Calculated properties

## monoclinic HfO₂, complex of an O self-interstitial and an O self-interstitial, charge +1, spin 1/2, about C1 symmetry, nucleus: O with 3 Hf at 2.07 to 2.13 Å and 1 O at 2.20 Å, 2.2 Å from the atom with the most spin
DD-PBE0 on HSE06 geometries results
a_iso(¹⁷O): -31.4 MHz
uniaxial hyperfine constant b of the oxygen-17 nucleus (A∥ = a + 2b): -30.7 MHz
oxygen-17 quadrupole coupling constant (QCC): -1.73 MHz
Voronoi spin population of the atom: 0.180 electrons